r²SCAN on HSE06 geometries run on diamond-cubic Ge in Fd-3m, Co on Ge's site, at the measured lattice, charge 0, spin 1/2, about C3v symmetry, nucleus: Ge with 4 Ge at 2.44 to 2.46 Å, 3.99 Å from the atom with the most spin, mean of 3 alike (remark: may be spin-contaminated; the isotropic part lacks core polarization) finished: isotropic ⁷³Ge hyperfine coupling a = -8.08 MHz, axial ⁷³Ge hyperfine coupling b (A∥ = a + 2b) = 0.07 MHz